First-principles data

formula, system, functional, remark, result
atomic O adsorbed on Ru(0001) precovered with 1.3 cod per nm², "1.59 nm² cell, cod: 1,5-cyclooctadiene", rev-vdW-DF2, -, q_Bader(ads) -0.88 e; change in surface work function after adsorption 0.01 eV; highest harmonic vibrational frequency of the adsorbate 467 cm^-1
(CH3)2NNH2 adsorbed on the Rh(111) surface with 1.9 preadsorbed acetylacetonate ligands per nm², "1.57 nm² cell, acac: acetylacetonate", rev-vdW-DF2, -, q_Bader(ads) 0.34 e; change in surface work function after adsorption -0.49 eV; highest harmonic vibrational frequency of the adsorbate 3334 cm^-1
NH2 adsorbed on Mo(321) precovered with 6.3 I per nm², 1.11 nm² cell, rev-vdW-DF2, -, q_Bader(ads) -0.46 e; change in surface work function after adsorption -0.10 eV; highest harmonic vibrational frequency of the adsorbate 3415 cm^-1
CH3 adsorbed on Ir(211) with a precoverage of 9.1 CO nm⁻², surface cell area 1.09 nm², rev-vdW-DF2, -, q_Bader(ads) -0.09 e; change in surface work function after adsorption -0.05 eV; highest harmonic vibrational frequency of the adsorbate 3073 cm^-1
CH2CCHNCH adsorbed on Al/Cu-terminated θ-CuAl2(101), -, rev-vdW-DF2, -, q_Bader(ads) -2.00 e; adsorption-induced work function change at a coverage of one adsorbate per 1.41 nm² -0.44 eV; highest harmonic vibrational frequency of the adsorbate 3081 cm^-1
"CH3/Si(111):H, with each top-layer Si bonded to a single H", "non-dissociative adsorption, θ = 0.87 nm⁻²", r2SCAN+rVV10, "at best metastable, as a reacted form is lower in r2SCAN+rVV10; a bond of the surface opens; some Bader basins are ill defined", "total Bader charge summed over the adsorbate atoms, net of nuclear charge -0.67 e"
"Sn(NMe2)4 adsorbed on Ge(100)-(2×1), with one H on each dimer atom", "non-dissociative adsorption, θ = 0.78 nm⁻²", r2SCAN+rVV10, "at best metastable, as a reacted form is lower in r2SCAN+rVV10", "total Bader charge summed over the adsorbate atoms, net of nuclear charge 0.00 e; vacuum level shift upon adsorption -0.22 eV"